Computed values

## germanium (100) (clean p(2×2) asymmetric-dimer starting surface, HBr uptake 0.8 nm⁻²), recoil ejection of GeBr from the surface, one run with GeBr recoiling as a unit at an initial 7.327 eV along the outward normal, bound to the surface by 3 Ge–Ge bonds, its Ge starting 2.23 Å below the uppermost atom, 1.28 nm² supercell at 0 K
r²SCAN molecular dynamics results
rise of the GeBr (at 18.39 fs): 0.550 Å
rise of the GeBr (at 35.99 fs): 1.02 Å
rise of the GeBr (at 57.99 fs): 1.54 Å
rise of the GeBr (at 82.19 fs): 2.04 Å
rise of the GeBr (at 108.59 fs): 2.51 Å
rise of the GeBr (at 141.59 fs): 3.01 Å